Calculated properties

We ran DFT (r2SCAN) on Na3RhH4 in Immm and found that its average volume per atom is 12.5 Å3/atom.
When rhombohedral Th2SbTe in R-3m, No. 166 is calculated with DFT (r2SCAN), the net magnetic moment μ is 0.00 μB per atom.
When trigonal Li2NdTe2 in P-3m1, No. 164 is calculated with DFT (r2SCAN), the average volume per atom is 26.7 Å3/atom.
When huntite-type yttrium ferroborate in R32, No. 155 is calculated with DFT (r2SCAN), the formation energy per atom is -2.41 eV/atom.
Measurements on Ni2P2O7 (C2/m) find a density of 4.1698 g/cm³ (β, single crystal, 853 K, X-ray density, high-temperature Weissenberg X-ray). When beta-nickel diphosphate is calculated with r²SCAN+U, the theoretical density is 4.18 g/cm³ and the formation energy ΔEcp relative to the most competing phases is 10 meV per atom.
We ran r²SCAN+rVV10 on monoclinic W3AsTe5 in C2/m, No. 12 and found that its average volume per atom is 25.1 Å3/atom.
We ran r²SCAN+U on K2Fe6O9 in C2 and found that its highest magnetic moment on any atom is 3.59 μB, its net magnetization is 0.00 T and its E(lowest non-FM order) − E(FM) is -244 meV per magnetic atom.
When hexagonal KAs4O6F in P6mm, No. 183 is calculated with r²SCAN+rVV10, the formation energy per atom is -1.51 eV/atom.